r²SCAN run on Si (space group Fd-3m), ordered alloy with germanium at a site fraction x = 1/2 on the silicon sublattice, F-43m SiGe simulation cell, zero net charge (remark: good to about 1 Å³) finished: volume change per Ge atom relative to the pure host = 2.4 Å³